| formula | case | method | remark | core-level Zn 2p binding-energy shift (relative to its element's mean in the defect-free film) [eV] |
|---|---|---|---|---|
| low-density a-InGaZnO$_4$ (ρ = 5.24 g/cm³) | Zn atom (neighbours O at 1.90, 1.95, 2.07 and 2.13 Å; nearest metal Ga at 2.83 Å), melt-quench model no. 6, without defects | r2SCAN ΔSCF | not checked against measurements; a learned potential made the glass | 0.23 |